Computed values

the reaction CHNH2* → NH2* + CH* on Ir(111) by harmonic transition-state theory on optB88-vdW//rev-vdW-DF2 (remark: the same calculation in rev-vdW-DF2 missed its lab check on barriers) => log10 of the forward rate constant in s⁻¹ (200 °C) 3.7, log10 of the forward rate constant in s⁻¹ (300 °C) 5.5, log10 of the forward rate constant in s⁻¹ (400 °C) 6.8, log10 of the backward rate constant in s⁻¹ (300 °C, per site at unit coverages) 2.4
elementary step Ta(CH3O)2(NH)(ad) → Ta(CH3O)(NH)(ad) + CH3O(ad) on ε-TaN(10-11) terminated by N atoms by harmonic transition-state theory on optB88-vdW//rev-vdW-DF2 (remark: the same calculation in rev-vdW-DF2 missed its lab check on barriers; an earlier saddle may be higher) => log10 of the forward rate constant in s⁻¹ (200 °C) 0.6, log10 of the forward rate constant in s⁻¹ (300 °C) 2.8, log10 of the forward rate constant in s⁻¹ (400 °C) 4.4, log10 of the backward rate constant in s⁻¹ (300 °C, per site at unit coverages) 3.8
reaction Ti(N(CH3)2)2N* → Ti(N(CH3)2)N* + N(CH3)2* on N/Ti-terminated TiN(100) by harmonic transition-state theory on rev-vdW-DF2 (remark: this method missed its lab check on barriers) => log10 of the forward rate constant in s⁻¹ (200 °C) -6.7, log10 of the forward rate constant in s⁻¹ (300 °C) -3.3, log10 of the forward rate constant in s⁻¹ (400 °C) -0.8, log10 of the backward rate constant in s⁻¹ (300 °C, per site at unit coverages) 9.1
surface reaction RhF6(ads) + SiCl3(ads) → RhF5(ads) + SiCl3F(ads) on the Si-terminated (011) surface of MnP-type RhSi (lattice parameters b < a < c) by harmonic transition-state theory on rev-vdW-DF2 (remark: this method missed its lab check on barriers; no saddle, as the path falls straight to the products; further bonds break past the saddle) => log10 of the forward rate constant in s⁻¹ (200 °C, per site at unit coverages) 3.0, log10 of the forward rate constant in s⁻¹ (300 °C, per site at unit coverages) 4.5, log10 of the forward rate constant in s⁻¹ (400 °C, per site at unit coverages) 5.6, log10 of the backward rate constant in s⁻¹ (300 °C, per site at unit coverages) -9.6